Calculated properties

According to harmonic transition-state theory on r²SCAN+rVV10//rev-vdW-DF2, BN_ads → B_ads + N_ads on NiSi(111), Ni/Si-terminated (remark: the same calculation in rev-vdW-DF2 missed its lab check on barriers; a lower minimum than the products' lies just after the saddle; the barrier may be far too high, as the path may not begin at the reactant's lowest pose) has a log10 k_b (s⁻¹ per site, unit coverages) at 300 °C of 2.2.

At the r²SCAN+rVV10 level, F2 adsorbed on α-quartz SiO2(0001) with 9.7 geminal silanols per nm² (coverage 0.70 per nm², intact) (remark: at best metastable, as a reacted form is lower in r2SCAN+rVV10) shows a closest-contact distance between adsorbate F and surface O atoms not bonded to each other of 2.60 Å and a largest F-F bond length change upon adsorption of 0.012 Å.

At the ωB97M-V//ωB97X-D3(BJ) level, gaseous CoBr2⁻ (anion of: cobalt dibromide) shows a ground-state 2S + 1 value of 3.

According to HSE06 on r²SCAN geometries, an O atom (bonded to 3 In and 1 Ga; to 4 In without the defect; 2.84 Å from the defect) at interstitial H (charge -1; as H on metal; nearest metals Zn at 1.6 Å, Ga at 1.9 Å, Zn at 2.3 Å, Ga at 2.8 Å and Ga at 3.0 Å) in amorphous In-Ga-Zn-O (In:Ga:Zn = 2:3:1) (remark: such values missed their lab check; a learned potential made the glass; usually not the lowest form at this charge) has a ¹⁷O NMR quadrupolar coupling parameter C_Q of 1.70 MHz.